Computed values

Zn on Hf's site near the interface of amorphous HfO2 on amorphous InGaZn4O7, 1.9 Å into the amorphous HfO2 from interface 2, at a site bonded to 8 O by HISS (remark: one site in one model; includes a wider rearrangement of the stack; involves a charge at which the stack's own anions bond to each other; not converged with the cell's size; the same calculation in HSE06 missed its lab check) → Et − Ev (0/-2), a-InGaZn4O7 2.33 eV
N on O's site near the interface of amorphous Al2O3 on amorphous InGaZn4O7, 0.0 Å into the amorphous Al2O3 from interface 1, at a site bonded to 2 Al + 2 Zn by TASK (remark: one site in one model; the glass itself may hold the carrier; not converged with the cell's size; the same calculation in HSE06 missed its lab check) → Et − Ev (+1/-1), a-InGaZn4O7 0.65 eV